Calculated properties

- wurtzite gallium nitride (No. 186), substitutional La impurity at the Ga site (La_Ga), charge-neutral: DFT-HSE06 (remark: from a small supercell, whose images affect the defect strongly) La–N interatomic distance (3 closest N neighbours) 2.26 Å, La–N stretching force constant for the 3 nearest N neighbors 9.6 eV/Å², d(La–N) for the 4th nearest N atom 2.30 Å, spring constant along the line from lanthanum to the 4th closest nitrogen atom 8.0 eV/Å²